Computed values

Compound, System, Method, Remark, ¹⁷O quadrupolar coupling constant C_Q [MHz]
"a-InGaZnO4 (low density, 5.53 g/cc)", "O atom (bonded to 1 In, 1 Ga and 2 Zn at 1.87 to 2.21 Å), melt-quench model no. 4, without defects", LAK on r2SCAN geometries, such values missed their lab check; a learned potential made the glass, -1.87